Calculated properties

| compound | space group | system | method | result |
|---|---|---|---|---|
| MgHg2SSe2 | Cmc21 | (010) surface, 3.6 Å film | DFT-HSE06 | average nearest-neighbor distance 2.466 Å; film thickness (nucleus to nucleus) 1.975 Å; shortest interatomic contact 2.373 Å |
| Ti3Zn2Ga | P4/mmm | (110) surface, 7.9 Å film | DFT-r2SCAN | average nearest-neighbor distance 2.711 Å; film thickness (nucleus to nucleus) 6.196 Å; shortest interatomic contact 2.691 Å |
| Bi3PS3 | P21/m | (010) facet, 4.1 Å film | DFT-PBEsol | average nearest-neighbor distance 2.592 Å; film thickness (nucleus to nucleus) 2.306 Å; shortest interatomic contact 2.555 Å |
| Ni2Pt2CoMn | P2/m | (001) facet, 12.7 Å film | DFT-r2SCAN | average nearest-neighbor distance 2.565 Å; film thickness (nucleus to nucleus) 10.62 Å; shortest interatomic contact 2.545 Å |
| RhIrW | - | (010)-oriented slab, about 9 Å thick (on the ordered crystal's own axes), with Ru for the outermost Ir | DFT-PBEsol | average nearest-neighbor distance 2.587 Å; separation of the outermost nuclei along the surface normal 6.443 Å; substituent–host NN distance in the slab 2.572 Å |
| MnHgSe2 | R-3m | (11-20) surface, 10.0 Å film | DFT-r2SCAN | average nearest-neighbor distance 2.569 Å; film thickness (nucleus to nucleus) 9.191 Å; shortest interatomic contact 2.358 Å |
| InAg3Au | R3m | (11-20) facet, 7.4 Å film | DFT-r2SCAN | average nearest-neighbor distance 2.821 Å; film thickness (nucleus to nucleus) 6.723 Å; shortest interatomic contact 2.744 Å |
| AlHf4P | I422 | (100) facet, 13.1 Å film | DFT-r2SCAN | average nearest-neighbor distance 2.690 Å; film thickness (nucleus to nucleus) 11.53 Å; shortest interatomic contact 2.591 Å |